crystal  case  theory  result
gaseous C6H5I  name: iodobenzene  ωB97X-D3(BJ)  I Hirshfeld charge 0.03 e; Hirshfeld partial charge on the carbon bearing no hydrogen -0.06 e; q_Hirshfeld per CH group 0.00 e
gaseous IF6⁺  singlet, cation of: iodine hexafluoride  ωB97X-D3(BJ)  I Hirshfeld charge 1.18 e; charge on each fluorine atom by Hirshfeld partitioning -0.03 e
gaseous ICl2⁺  singlet, cation of: iodine dichloride  ωB97X-D3(BJ)  I Hirshfeld charge 0.75 e; charge on each chlorine atom by Hirshfeld partitioning 0.12 e